Computed values

compound, case, theory, remark, reverse activation energy relative to the adsorbed products [eV]
α-cristobalite SiO2(101) with a single-silanol density of 4.9 nm⁻², "reaction O-In(NMe2)2* + NH3 → O-In(NH2)(NMe2)* + HNMe2 (co-reactant's ligand exchange; following O-H* + In(NMe2)3 → O-In(NMe2)2* + HNMe2; the grafted In is bonded to one O and one OH of the surface), 1.63 nm² cell", HSE06-D3(BJ)//r2SCAN+rVV10 with a ωB97M-V cluster correction, r2SCAN+rVV10 missed its lab check on barriers; a barrierless path may exist; a higher saddle may lie on the way; a lower path may exist; the saddle covers only a later part of the step; the saddle covers only part of the step; the starting surface has a lower form, 0.15